Computed values

1. Hf2Zr6ON (No. 225), +1% uniaxial strain parallel to [110]: GGA-PBEsol volume 18.2 Å³/atom